Calculated properties

compound; space group; case; functional; remark; ¹⁷O isotropic hyperfine coupling constant [MHz]; anisotropic part b of the ¹⁷O hyperfine interaction (A∥ = a_iso + 2b) [MHz]
monoclinic ZrO2; P21/c; Ni on Zr's site, charge -1, spin 1/2, about C1 symmetry, nucleus: O with 3 Zr at 2.10 to 2.21 Å and 1 Ni at 2.17 Å, 2.17 Å from the atom with the most spin; r²SCAN on HSE06 geometries; in a test radical the isotropic part was over 25% off the all-electron value; -50.0; -11.4